Computed values

According to DFT (PBEsol), InBi (indium monobismuthide) [No. 59] ((001) biaxial strain, ε = -1%) has a lattice constant a of 5.494 Å, a lattice constant b of 6.139 Å, a lattice constant c of 3.401 Å, a density of 9.376 g/cm³, a mean distance to the nearest neighbour of 3.069 Å and a shortest distance from In to its first shell of neighbours of 3.069 Å.